Calculated properties

At the harmonic transition-state theory on RPBE//rev-vdW-DF2 level, the reaction SiCl4* → SiCl3* + Cl* on Si-terminated NiSi2(111) precovered with 15.6 Si per nm² (1.15 nm² cell) (remark: may be too fast, as any rise to the separated fragments isn't counted; the reactant is unbound in this method, so this means little) shows a log10 of the forward rate constant in s⁻¹ (200 °C) of 1.5, a log10 of the forward rate constant in s⁻¹ (300 °C) of 3.4 and a log10 of the forward rate constant in s⁻¹ (400 °C) of 4.7.